According to one-shot HSE06 on r2SCAN+rVV10 orbitals and geometries, a (100)-oriented freestanding β-Ga2O3 (C2/m) film 6 cation layers thick (indexed on a 12.2 × 3.0 × 5.8 Å cell, 2×1 cell, bare, doped with 1 Sn for Ga and 1 N for O per 35 Å² cell, dopants in the second cation layer) (remark: not checked against measurements; the k-mesh can miss a band edge) has an E_vac − E_VBM at the surface closest to the dopants of 7.75 eV, an ionization energy (IE) on the side opposite the dopants of 7.97 eV, a χ (dopant-side surface) of 4.07 eV, an EA (far face) of 4.29 eV and a computed band-gap energy (counting any surface states) of 3.7 eV.
According to r2SCAN+rVV10, a free-standing (001) film of 6 cation layers cut from monoclinic (P21/c) Hf0.5Zr0.5O2 (Hf and Zr in alternate planes, 2×1 cell, bare, doped with 2 Nd for Hf and 1 O vacancy per 53 Å² cell, dopants in the outermost cation layer at the face with the lower vacuum level before doping) (remark: not checked against measurements; includes a lasting rearrangement of the host; the k-mesh can miss a band edge; 4f levels left out) has an ionization energy of the face with the higher pre-doping vacuum level of 8.11 eV, an IE on the side of the slab with the lower vacuum level before doping of 6.20 eV, an electron affinity on the side that had the higher vacuum level in the undoped film of 3.76 eV, an electron affinity on the side that had the lower vacuum level in the undoped film of 1.85 eV and a computed band-gap energy (counting any surface states) of 4.3 eV.
According to one-shot HSE06 on r2SCAN+rVV10 orbitals and geometries, a free-standing (10-10) film of 6 cation layers cut from wurtzite (P63mc) GaN (2×1 cell, bare, doped with 1 Al for Ga per 33 Å² cell, dopants in the outermost cation layer) (remark: not checked against measurements; the k-mesh can miss a band edge) has an E_vac − E_VBM at the surface closest to the dopants of 6.42 eV, an ionization energy (IE) on the side opposite the dopants of 6.51 eV, a χ (dopant-side surface) of 3.51 eV, an EA (far face) of 3.60 eV and a computed band-gap energy (counting any surface states) of 2.9 eV.
According to r2SCAN+rVV10, a vacuum-separated Hf0.5Zr0.5O2 (001) slab containing 6 cation planes and constructed from the tetragonal structure (space group P42/nmc) (bare slab biaxially strained by +1.5%, Hf and Zr on alternating cation planes, indices based on a 3.6 × 3.6 × 5.2 Å unit cell) (remark: the same calculation in HSE06 missed its lab check; it may have no barrier to the lower form; only metastable; the k-mesh can miss a band edge) has an ionisation potential from the bulk valence band maximum averaged over the two faces of 7.92 eV.
At the r2SCAN+rVV10 level, a free-standing (001) film of 6 cation layers cut from polar orthorhombic (Pca21) ZrO2 (polar axis c, 1×2 cell, with 2 × (OH⁻ added on the positive face and H⁺ added on the negative face), doped with 2 Dy for Zr and 1 O vacancy per 53 Å² cell, dopants in the outermost cation layer at the polarization's positive face) (remark: not checked against measurements; includes a lasting rearrangement of the host; sensitive to the arrangement of H; the k-mesh can miss a band edge; 4f levels left out) shows an ionization potential of the positively poled surface of 6.69 eV, an IP on the negative side of the polarization of 5.52 eV, a χ (P⁺ surface) of 2.87 eV, an electron affinity E_vac − E_C on the side with negative bound polarization charge of 1.70 eV and a computed band-gap energy (counting any surface states) of 3.8 eV.
At the one-shot HSE06 on r2SCAN+rVV10 orbitals and geometries level, a substrate-free ZrO2 film with a thickness of 6 cation layers, cut parallel to the (111) plane of the polar Pca21 crystal (polar axis c, with 1 × (OH⁻ added on the positive face and H⁺ added on the negative face), doped with 1 Al for Zr and 1 interstitial H per 46 Å² cell, dopants in the middle layers) (remark: not checked against measurements; sensitive to the arrangement of H; the k-mesh can miss a band edge) shows an ionization potential of the positively poled surface of 7.32 eV, an IP on the negative side of the polarization of 7.04 eV, a χ (P⁺ surface) of 2.00 eV, an electron affinity E_vac − E_C on the side with negative bound polarization charge of 1.71 eV and a computed band-gap energy (counting any surface states) of 5.3 eV.
At the r2SCAN+rVV10 level, a free-standing α-Ga2O3(10-10) slab (corundum, R-3c) with 9 cation layers (hkl relative to a 5.0 Å × 5.0 Å × 13.4 Å cell, unpassivated) (remark: the same calculation in HSE06 missed its lab check; the k-mesh can miss a band edge) shows an ionisation potential from the bulk valence band maximum averaged over the two faces of 7.81 eV.
At the r2SCAN+rVV10 level, an unsupported (100) nanosheet of 8 cation layers taken from cubic rock-salt ZnO (Fm-3m) (2 by 2 cell, each surface having taken up 2 H2O for every 36 Å²) (remark: the same calculation in HSE06 missed its lab check; sensitive to the arrangement of H; the k-mesh can miss a band edge) shows an ionisation potential from the bulk valence band maximum averaged over the two faces of 5.17 eV.
According to one-shot HSE06 on r2SCAN+rVV10 orbitals and geometries, an isolated Al2O3(010) slab of 10 cation layers built from the θ phase (C2/m) (indices for (a, b, c) = (11.8, 2.9, 5.6) Å, 3 H2O(ads) per 64 Å² on each side) (remark: not checked against measurements; sensitive to the arrangement of H; the k-mesh can miss a band edge) has a VBM depth below the mean vacuum level of the two faces of 8.25 eV, an electron affinity averaged over both surfaces of 2.19 eV and a computed band-gap energy (counting any surface states) of 6.0 eV.
According to r2SCAN+rVV10, a free-standing wurtzite (P6_3mc) AlN(0001) slab with 7 cation layers (2 × 2, OH⁻ and H⁺ adsorbed on the positive and negative faces respectively, 3 of each per cell, 1 Y for Al per 33 Å² cell in the outermost cation layer on the positive side) (remark: not checked against measurements; includes a lasting rearrangement of the host; sensitive to the arrangement of H; the k-mesh can miss a band edge) has an ionization potential of the positively poled surface of 5.27 eV, an IP on the negative side of the polarization of 3.53 eV, a χ (P⁺ surface) of 2.53 eV, an electron affinity E_vac − E_C on the side with negative bound polarization charge of 0.79 eV and a computed band-gap energy (counting any surface states) of 2.7 eV.
At the one-shot HSE06 on r2SCAN+rVV10 orbitals and geometries level, an unsupported (100) thin film of fluorite-structured CeO2 (Fm-3m) with 6 cation layers (replacement of 3 O by 2 N at an areal density of 1 per 29 Å² on each face) (remark: this method missed its lab check; the k-mesh can miss a band edge) shows an ionisation potential from the bulk valence band maximum averaged over the two faces of 6.18 eV.
According to one-shot HSE06 on r2SCAN+rVV10 orbitals and geometries, a vacuum-separated HfO2 (001) slab containing 6 cation planes and constructed from the tetragonal structure (space group P42/nmc) (indexing cell 3.6 × 3.6 × 5.2 Å, biaxial strain: +3%, adsorbates: none) (remark: not checked against measurements; it may have no barrier to the lower form; only metastable; the k-mesh can miss a band edge) has a VBM depth below the mean vacuum level of the two faces of 8.18 eV, an electron affinity averaged over both surfaces of 2.52 eV and a computed band-gap energy (counting any surface states) of 5.7 eV.
According to r2SCAN+rVV10, a substrate-free ZrO2 film with a thickness of 6 cation layers, cut parallel to the (111) plane of the polar Pca21 crystal (P along c, adsorption of 1 OH⁻ on the P+ surface and 1 H⁺ on the P− surface per 46 Å²) (remark: the same calculation in HSE06 missed its lab check; sensitive to the arrangement of H; the k-mesh can miss a band edge) has an ionization energy from the bulk VBM at the positive polar surface of 6.88 eV and a bulk-referenced ionization potential of the negatively polarized surface of 6.44 eV.
According to one-shot HSE06 on r2SCAN+rVV10 orbitals and geometries, a substrate-free Hf0.5Zr0.5O2 film with a thickness of 6 cation layers, cut parallel to the (001) plane of the polar Pca21 crystal (c as polar axis, alternating Hf and Zr planes, 1×2 cell, positive face terminated by 2 OH⁻ and negative face by 2 H⁺, 2 Dy for Hf with 1 O vacancy per cell of 53 Å², dopants in the mid-slab layers) (remark: not checked against measurements; includes the doped film's leaving its phase; includes a move of the O vacancy to the surface; sensitive to the arrangement of H; the k-mesh can miss a band edge; 4f levels left out) has an ionization potential of the positively poled surface of 6.06 eV, an IP on the negative side of the polarization of 8.00 eV, a χ (P⁺ surface) of 2.17 eV, an electron affinity E_vac − E_C on the side with negative bound polarization charge of 4.11 eV and a computed band-gap energy (counting any surface states) of 3.9 eV.
According to one-shot HSE06 on r2SCAN+rVV10 orbitals and geometries, a freestanding rutile-type GeO2 (P42/mnm) nanosheet with (101) faces and a thickness of 6 cation layers (p(2×1), 1 × (3 O → 2 N) per face per 46 Å² cell) (remark: this method missed its lab check; the k-mesh can miss a band edge) has an ionisation potential from the bulk valence band maximum averaged over the two faces of 9.12 eV.
At the one-shot HSE06 on r2SCAN+rVV10 orbitals and geometries level, an unsupported (100) nanosheet of 8 cation layers taken from cubic rock-salt AlN (Fm-3m) (2 by 2 cell, each surface having taken up 2 H2O for every 32 Å²) (remark: this method missed its lab check; it may have no barrier to the lower form; sensitive to the arrangement of H; only metastable; the k-mesh can miss a band edge) shows an ionisation potential from the bulk valence band maximum averaged over the two faces of 1.87 eV.
According to r2SCAN+rVV10, a substrate-free HfO2 film 6 cation layers thick, cut parallel to the (-111) plane of the monoclinic P21/c crystal (2 H2O adsorbed on each face and 2 Al for Hf with 1 V_O, all per 44 Å² cell, dopants in the first cation plane at a face) (remark: not checked against measurements; includes a lasting rearrangement of the host; sensitive to the arrangement of H; the k-mesh can miss a band edge) has an E_vac − E_VBM at the surface closest to the dopants of 5.71 eV, an ionization energy (IE) on the side opposite the dopants of 6.53 eV, a χ (dopant-side surface) of 1.09 eV, an EA (far face) of 1.91 eV and a computed band-gap energy (counting any surface states) of 4.6 eV.